Calculated properties

a-In–Ga–Zn–O with cation ratio In:Ga:Zn = 2:1:3, O atom (neighbours Ga at 1.81 Å (which has 4 O), Zn at 2.01 Å (4 O), Zn at 2.09 Å (4 O), Zn at 2.13 Å (5 O)), pristine, quenched model 5; r2SCAN meta-GGA (remark: not checked against measurements; a learned potential made the glass); initial-state ΔBE(O 1s) vs. the O mean in the defect-free film 0.13 eV